Simulation summary

crystal  case  method  remark  electron affinity [eV]
SnPtS4  2D form  PBE0@PBE  -  4.3
H3OF  2D form  HSE06  -  1.4
GeCrTe3  2D form  PBE  -  4.6
Hf3TiS8  sheet  HSE06+D3(BJ)  -  5.3
SnSSe  2D form  LDA  -  5.5
GaS (gallium(II) sulfide)  2D form, both in-plane lattice constants changed by +3%  r²SCAN  -  4.2
ordered Cd0.5Mg0.5Cl2  2D form, both in-plane lattice constants changed by +1.6%  PBE+D3(BJ)  -  3.8
CaH2O2  sheet, +1.5% biaxial strain in its plane  PBE  -  1.2
MoSSe  2D form  PBE  doubtful  4.4
GeSSe  2D form, cell parameters taken from SnSSe  PBEsol  doubtful  5.9
Sb2SeTe2  sheet, -1.5% biaxial strain in its plane  PBEsol  doubtful  3.9
ZrS2  sheet, on the lattice of SnS2  PBE  -  5.3
ZrMo2O8  sheet  HSEsol  -  5.3
PbO (lead monoxide)  2D form  HSE06@PBE  -  1.9
Bi3SbTe6  2D form, both in-plane lattice constants changed by -2.4%  PBEsol  -  4.0
SnGeSb4Te8  2D form  PBE  doubtful  4.9